formula	case	method	remark	result
α-cristobalite SiO2(101) with 4.9 single silanols per nm²	etch step (*NH)(*O)2SiF + HF(g) → (*NH)(*O)SiF2 + *OH (HF breaking the Si-O back bond; NH in place of one of the site's O neighbours), 1.63 nm² cell	r2SCAN+rVV10	-	length of the new Si-F bond in the product 1.60 Å; length of the new O-H bond in the product 0.96 Å
F-terminated Si(110) (one F per surface Si atom)	etch step (*Si)(*SiF)SiF2 + HF(g) → (*Si)SiF3 + *SiHF (HF breaking the Si-Si chain bond; once the site has reacted with 1 F2), A_cell = 1.25 nm²	r2SCAN+rVV10	-	length of the new Si-F bond in the product 1.58 Å; length of the new Si-H bond in the product 1.48 Å
Si0.5Ge0.5(100)-(2×1), with one H on each dimer atom	etch step (*Ge)(*GeH)(*Si)SiH + F2(g) → (*GeH)(*Si)SiHF + *GeF (F2 breaking the Si-Ge back bond), at the Si that starts bonded to H at 1.49, Si at 2.36, Ge at 2.40 and Ge at 2.45 Å, whose 2.40 Å bond breaks, 1.22 nm² cell	r2SCAN+rVV10	one random arrangement of the alloy	length of the new Si-F bond in the product 1.60 Å; length of the new Ge-F bond in the product 1.80 Å
β-Si3N4(0001) with 6.0 OH and 6.0 NH per nm²	etch step (*N)2(*NH)Si(OH) + HF(g) → (*N)(*NH)SiF(OH) + *NH (HF breaking the Si-N back bond (to *N), with a neighbouring group of the surface as the proton's relay), 1.50 nm² cell	r2SCAN+rVV10	the surface is metastable, as it has a lower form	length of the new Si-F bond in the product 1.62 Å; length of the new O-H bond in the product 0.97 Å; length of the new N-H bond in the product 1.01 Å